bare amorphous InGaZnO4 substrate by PBEsol ΔSCF on r2SCAN+rVV10 geometries (remark: its lab check passed, but had no case like this; one small patch, and a learned potential made the glass; its calibration, in a metal, may not carry over) → core-level In 3d5/2 binding energy (interior line, about 5 Å deep, from the vacuum level, calibrated to one measured line) 450.19 eV, core-level Ga 2p3/2 binding energy (interior line, about 5 Å deep, from the vacuum level, calibrated to one measured line) 1122.76 eV, core-level Zn 2p3/2 binding energy (interior line, about 5 Å deep, from the vacuum level, calibrated to one measured line) 1027.00 eV
α-cristobalite SiO2(101) slab with single (Q3) silanols at a coverage of 4.9 nm⁻², In atom (in C2H8HfInO3; bonded to 2 C and 2 O) of the adsorbed product of the step Hf-O-H* + InMe3 → Hf-O-InMe2* + CH4 (earlier: HfCl4 binds at O-H and loses Cl as HCl, then H2O replaces the grafted group's Cl with OH, releasing HCl (three times)), at a coverage of 0.61/nm² by r2SCAN ΔSCF on r2SCAN+rVV10 geometries (remark: its lab check passed, but had no case like this; its calibration, in a metal, may not carry over; the product may have lower forms) → core-level In 3d5/2 binding energy (from the vacuum level of the adsorbate-free surface, calibrated to one measured line) 450.55 eV
Mo(110), with half a layer of O in threefold hollows (2×1), In atom (bonded to 3 C, and to O of the surface) of intact adsorbed InMe3, coverage 0.89 per nm² by PBEsol ΔSCF on r2SCAN+rVV10 geometries (remark: its lab check passed, but had no case like this; its calibration, in a metal, may not carry over; at best metastable, as a reacted form is lower) → core-level In 3d5/2 binding energy (from the Fermi level, calibrated to one measured line) 443.53 eV
bare (110) face of InP, surface In atom (bonded to 3 P, and to Cl of the adsorbate; 0.3 Å below the adsorbate-free surface's top heavy atom) beside the adsorbed product of the step MoO2Cl2 → MoO2Cl* + Cl*, at a coverage of 0.68/nm² by r2SCAN ΔSCF on r2SCAN+rVV10 geometries (remark: its lab check passed, but had no case like this; its calibration, in a metal, may not carry over; the product may have lower forms) → core-level In 3d5/2 binding energy (from the vacuum level of the adsorbate-free surface, calibrated to one measured line) 449.38 eV
bare (110)-oriented tungsten surface, In atom (in CH3In; bonded to C, and to 4 W of the surface) of reacted InMe3 (split into CH3In (on W) and 2 × CH3 (on W)), at a coverage of 0.88/nm² by PBEsol ΔSCF on r2SCAN+rVV10 geometries (remark: its lab check passed, but had no case like this; its calibration, in a metal, may not carry over; other products may be lower) → core-level In 3d5/2 binding energy (from the Fermi level, calibrated to one measured line) 443.54 eV
clean bixbyite In2O3(111) surface by HSE06 ΔSCF on r2SCAN+rVV10 geometries (remark: its calibration, in a metal, may not carry over) → core-level In 3d5/2 binding energy (interior line, about 4 Å deep, from the vacuum level, calibrated to one measured line) 449.38 eV
β-Si3N4(0001) (6.0 NH2/nm², 6.0 NH/nm²), In atom (bonded to 3 Cl, and to N of the surface) of intact adsorbed InCl3, at a coverage of 0.67/nm² by PBEsol ΔSCF on r2SCAN+rVV10 geometries (remark: its lab check passed, but had no case like this; its calibration, in a metal, may not carry over) → core-level In 3d5/2 binding energy (from the vacuum level of the adsorbate-free surface, calibrated to one measured line) 449.59 eV
gaseous triethylindium (InEt3), In atom (bonded to 3 C), free gas-phase molecule by r2SCAN ΔSCF on r2SCAN+rVV10 geometries (remark: its lab check passed, but lacked some of these elements; its calibration, in a metal, may not carry over) → core-level In 3d5/2 binding energy (from the vacuum level, calibrated to one measured line) 450.13 eV
bare (10-10) face of AlN, In atom (in CH3In; bonded to C, and to 2 N of the surface) of reacted InMe3 (split into CH3In (on N) and 2 × CH3 (on Al)), at a coverage of 1.08/nm² by HSE06 ΔSCF on r2SCAN+rVV10 geometries (remark: its lab check passed, but had no case like this; its calibration, in a metal, may not carry over; other products may be lower) → core-level In 3d5/2 binding energy (from the vacuum level of the adsorbate-free surface, calibrated to one measured line) 450.27 eV
bare (110) face of GaAs, In atom (in C2H6In; bonded to 2 C, and to As of the surface) of reacted InMe3 (split into C2H6In (on As) and CH3 (on Ga)), at a coverage of 0.74/nm² by HSE06 ΔSCF on r2SCAN+rVV10 geometries (remark: its lab check passed, but had no case like this; its calibration, in a metal, may not carry over; other products may be lower) → core-level In 3d5/2 binding energy (from the vacuum level of the adsorbate-free surface, calibrated to one measured line) 449.74 eV
bare Ir(111), In atom (in Cl2In; bonded to 2 Cl, and to 3 Ir of the surface) of reacted InCl3 (split into Cl2In (on Ir) and Cl (on Ir)), coverage 0.98 per nm² by RPBE ΔSCF on r2SCAN+rVV10 geometries (remark: its lab check passed, but had no case like this; its calibration, in a metal, may not carry over; other products may be lower) → core-level In 3d5/2 binding energy (from the Fermi level, calibrated to one measured line) 443.94 eV